First-principles data

[DFT (PBEsol)] NiCu, (11-20)-oriented slab, approximately 7 Å thick, {110} in cubic notation, with platinum replacing the outermost copper: E_vac − EF = 5.09 eV
[DFT (LDA)] Cs2Rb2WSeO6 (P3): Cs4WSeO6–Rb4WSeO6 mixing energy (P3 endmembers as reference) = 0.906 meV per atom
[DFT (PBEsol)] PdTeSe (P3m1), (11-20) surface, 5.9 Å film: density of states within about 0.2 eV of the Fermi energy = 0.310 states/eV per atom
[revPBE] CaZn2Sb2 (P-3m1): density of states within about 0.4 eV of the Fermi energy = 0.055 states/eV per atom
[hybrid DFT (HSE06)] Mg8Te3SSe4 (R-3m) (remark: doubtful: it includes the strain energy of another functional's geometry): Mg2SSe–Mg2TeSe mixing energy (R-3m endmembers as reference) = 27.85 meV per atom
[PBE+D3(BJ)] HfZrS4 (P2/m), two-dimensional (2D) nanosheet, 1L nanosheet: cleaving energy = 0.40 J m-2
[DFT (r2SCAN)] Pd3P(010) slab (Pnma), 11.1-Å-thick slab: density of states within about 0.2 eV of the Fermi energy = 0.313 states/eV per atom
[DFT (r2SCAN)] BaPt5 (P6/mmm): lattice parameter a = 5.583 Å, unit cell dimension c = 4.314 Å; vs experimental value: a = 5.505, c = 4.337 Å (CaCu5 type, X-ray powder diffraction)